Within r2SCAN+rVV10, a neutral In atom on Si's site in adatom-reconstructed clean Si(111)-2×2 (1.54 nm² supercell) (remark: the reference has a trapped carrier, so it depends on that one's depth) is found to have a mean length of the In atom's bonds to the host (in an adatom's place) of 2.77 Å, a mean length of the In atom's bonds to the host (in the top atomic layer (a site that bears an adatom)) of 2.64 Å, a mean length of the In atom's bonds to the host (in the top atomic layer (a threefold site)) of 2.48 Å, a bond length averaged over all bonds from a second-atomic-layer In atom to the host lattice of 2.56 Å, a mean In–host bond distance with In in the 3rd atomic layer of 2.56 Å and an average In–host bond length for In in the sixth atomic layer of 2.52 Å. Within r2SCAN+rVV10, a neutral In atom on Ga's site in bare GaAs(111)B surface in its (2×2) phase (1.66 nm² supercell) is found to have a bond length averaged over all bonds from a second-atomic-layer In atom to the host lattice of 2.63 Å, a mean length of the In atom's bonds to the host (in the fourth atomic layer) of 2.60 Å and an average In–host bond length for In in the sixth atomic layer of 2.59 Å. A neutral In atom on Ga's site in clean GaN(10-10) (1.32 nm² cell) was studied in r2SCAN+rVV10, where its average In-host bond distance d_avg (surface atomic layer) equals 2.08 Å, its bond length averaged over all bonds from a second-atomic-layer In atom to the host lattice equals 2.11 Å, its mean In–host bond distance with In in the 3rd atomic layer equals 2.13 Å, its mean length of the In atom's bonds to the host (in the fourth atomic layer) equals 2.10 Å and its average In–host bond length for In in the sixth atomic layer equals 2.10 Å. The reaction In (adatom) + Ge (top layer) → In (top layer) + Ge (adatom) (incorporation of an adatom) on clean Si(001)-(2×1) with its surface layer replaced by Ge (2.36 nm² supercell) was studied in r2SCAN+rVV10, where its average In adatom–substrate bond length equals 2.74 Å and its average distance from the top-layer In atom to its bonded host neighbors equals 2.65 Å.